{"compound": "Ag4AsH", "space_group": "R-3m, No. 166", "method": "PBEsol", "density [g/cm³]": 9.186, "mean distance to the nearest neighbour [Å]": 2.234, "lattice constant a [Å]": 4.638, "lattice constant c [Å]": 14.77, "mean distance from the H site to its 2 nearest neighbours [Å]": 1.744}
{"compound": "Mg4ZrN4", "space_group": "P-43m", "method": "PET-OMAD-S (machine-learned potential)", "volume [Å³/atom]": 13.2}
{"compound": "2H-Te2W", "method": "r2SCAN+rVV10", "calculated band gap [eV]": 0.97, "observed": "Te2W (1T', 6-layer polytype): band gap = 0.06 eV (quantum spin Hall monolayer on bilayer graphene/6H-SiC, scanning tunneling spectroscopy)"}
{"compound": "MoN2Ta", "space_group": "Imm2, No. 44", "method": "r2SCAN", "volume [Å³/atom]": 10.5}